Computed values

[a tunnelling model on r2SCAN (VASP, relaxed)] sample 11 of the junction between amorphous Ti₀.₅₀(Si,Ge)0.50 and the underlying Si₀.₅Ge₀.₅ with one Al atom in an interstice of the film (site 1, coordination shell of 1 Ti, 2 Ge and 1 Si): log10 of the specific contact resistivity in Ω·cm² = -9.07
[a tunnelling model on HSE06 with spin–orbit coupling] substitutional B on Si site 2 (4 Ti and 2 Si neighbors) in the film of the amorphous Ti₀.₅₀Si₀.₅₀/Si contact (sample 14): log10 of the specific contact resistivity in Ω·cm² = -8.35
[a tunnelling model on r2SCAN (VASP, relaxed)] amorphous Ti₀.₅₀(Si,Ge)0.50 contact to Si₀.₅Ge₀.₅ with Si replaced by P at film site 16 (neighbouring atoms 3 Ti, 1 Ge and 4 Si, wide sample 10): log10 of the specific contact resistivity in Ω·cm² = -8.92
[a tunnelling model on HSE06 with spin–orbit coupling] boron dopant replacing germanium at site 3 of atomic plane 3 (coordinated by 3 Ge and 1 Si) at the interface between Si₀.₅Ge₀.₅ and amorphous Ti₀.₅₀(Si,Ge)0.50, sample 13: log10 of the specific contact resistivity in Ω·cm² = -9.17
[a tunnelling model on r2SCAN (VASP, relaxed, spin orbit: False)] In_Si at the a-Ti₀.₃₃Si₀.₆₇/Si contact (plane 2, site 1, 4 Si neighbours, sample 4): log10 of the specific contact resistivity in Ω·cm² = -9.20
[a tunnelling model on r2SCAN (VASP, relaxed)] P for Si in the film (site 4, with 5 Ti and 3 Si as neighbours) at a contact of amorphous Ti0.50Si0.50 on Si, sample 14: log10 of the specific contact resistivity in Ω·cm² = -9.25
[a tunnelling model on HSE06 with spin–orbit coupling] Ga for Si in plane 3 (site 1, with 4 Si as neighbours) at a contact of amorphous Ti0.50Si0.50 on Si, sample 2: log10 of the specific contact resistivity in Ω·cm² = -8.54
[a tunnelling model on r2SCAN (VASP, relaxed)] gallium impurity occupying germanium site 5 in plane 2, surrounded by 3 Ge and 1 Si, at an amorphous Ti₀.₅₀(Si,Ge)0.50 contact on Si₀.₅Ge₀.₅ (wide sample 9): log10 of the specific contact resistivity in Ω·cm² = -9.21
[a tunnelling model on HSE06 (our DFT code, unrelaxed)] As in a void of the film (site 3, with 2 Ti and 6 Si as neighbours) at a contact of amorphous Ti0.50Si0.50 on Si, sample 6: log10 of the specific contact resistivity in Ω·cm² = -9.26
[a tunnelling model on r2SCAN (VASP, unrelaxed)] wide sample 4 of the Si/amorphous Ti₀.₅₀Si₀.₅₀ junction with Si replaced by S at site 1 of the film (coordination shell of 2 Ti and 4 Si): log10 of the specific contact resistivity in Ω·cm² = -9.36
[a tunnelling model on r2SCAN (VASP, relaxed)] substitutional Al on Si site 7 (6 Ti and 2 Si neighbors) in the film of the amorphous Ti₀.₅₀Si₀.₅₀/Si contact (sample 1): log10 of the specific contact resistivity in Ω·cm² = -8.55